Crystal, Symmetry, Theory, Result
titanium indium carbide Ti2In5C, "P-3m1, trigonal", DFT-r2SCAN, net moment 0.00 μB per atom
NaTaSi2O7·3H2O, "P1, triclinic", "at 0 K, r2SCAN", largest clamped Pockels coefficient r 22.66 pm/V; largest clamped n³r 122.5 pm/V; clamped n³r over the permittivity along the field in the best direction 8.98 pm/V
Ge2K2O7Pb2, "R-3m, rhombohedral", DFT-r2SCAN, volume 19.1 Å³ per atom
lithium titanium nitride Li2TiN2, "P-3m1, trigonal", "r2SCAN, harmonic", "lowest optical phonon at Γ (negative if imaginary) by r2SCAN 112 cm⁻¹; highest phonon at Γ without the LO shift by r2SCAN 699 cm⁻¹; lowest phonon among the waves that double the cell (negative if imaginary) by r2SCAN -142 cm⁻¹; most imaginary phonon (negative, or 0 if there is none) by r2SCAN -142 cm⁻¹; top of the phonon spectrum by r2SCAN 748 cm⁻¹"